Calculated properties

Calculations on TaF5/Al3Ta(110) (Al-terminated, Al precoverage 17.2 nm⁻²) (periodic surface cell of 1.4 square nanometres) with r²SCAN+rVV10//rev-vdW-DF2 (remark: the same calculation in rev-vdW-DF2 missed its lab check on clean surfaces) yield an adsorption energy, with more negative values meaning stronger binding of -1.11 eV and an adsorption energy relative to that on the clean surface (positive = destabilized) of 1.46 eV.
Calculations on Rh(EtCp)(cod) adsorbed on Rh(100) (cod: 1,5-cyclooctadiene) with optB88-vdW//rev-vdW-DF2 (remark: the same calculation in rev-vdW-DF2 missed its lab check; an adsorbed state has a lower form, perhaps behind a barrier) yield an adsorption energy, with more negative values meaning stronger binding of -1.99 eV and a formation energy w.r.t. Rh(s) + CH4(g) + H2(g) of 13.00 eV.